DFT results

| crystal | space group | case | theory | remark | result |
|---|---|---|---|---|---|
| Hf3S2SeTe3 | - | neutral point defect V_Se in a sheet, cell size N_atoms = 36 | DFT-HSE06 | doubtful: the k-mesh, or the interpolation on it, may be too coarse | theoretical maximum bandgap in the neighbourhood of the Fermi energy 0.557 eV; total magnetic moment per cell 2 μ_B; largest local spin magnetic moment μ_spin 0.125 μ_B |
| Ag2InAsTe4 | I-4 | P substituting for As, 1 in 4 | DFT-HSE06 | - | theoretical maximum bandgap in the neighbourhood of the Fermi energy 0.908 eV; theoretical energy separation between the highest filled and lowest empty states 0.908 eV |
| MgAg2SnSe4 | I-42m | point defect As_Se, As doping level: 12.5% | DFT-HSE06 | doubtful: a missing or small moment may come from starting with too little spin, or none | theoretical maximum bandgap in the neighbourhood of the Fermi energy 0.258 eV; theoretical energy separation between the highest filled and lowest empty states 0.000 eV; total magnetic moment per cell 0.000 μ_B; largest local spin magnetic moment μ_spin 0.000 μ_B |
| SnGeO3 | P21/c | point defect Sb_Ge, sublattice concentration 1/8 | DFT-HSE06 | doubtful: the run may have ended in a false, metastable or unconverged electronic or spin state | theoretical maximum bandgap in the neighbourhood of the Fermi energy 1.601 eV; theoretical energy separation between the highest filled and lowest empty states 0.000 eV; total magnetic moment per cell 0.000 μ_B; largest local spin magnetic moment μ_spin 0.000 μ_B |
| Cs2Sr2AsSb | P4mm | - | DD-RSH-CAM | - | theoretical maximum bandgap in the neighbourhood of the Fermi energy 2.189 eV; theoretical energy separation between the highest filled and lowest empty states 2.189 eV |
| Mg2InCr3S8 | R-3m | - | AK13 | not the ground state | theoretical maximum bandgap in the neighbourhood of the Fermi energy 1.556 eV; theoretical energy separation between the highest filled and lowest empty states 1.556 eV |
| YI3 (yttrium triiodide) | - | nanosheet | HLE16 | - | theoretical maximum bandgap in the neighbourhood of the Fermi energy 3.491 eV; theoretical energy separation between the highest filled and lowest empty states 3.491 eV |
| Ba2ZnO3 | C2/c | point defect H_O (site 1 of 4), sublattice concentration 1/12 | DFT-HSE06 | - | theoretical maximum bandgap in the neighbourhood of the Fermi energy 3.798 eV; theoretical energy separation between the highest filled and lowest empty states 0.000 eV |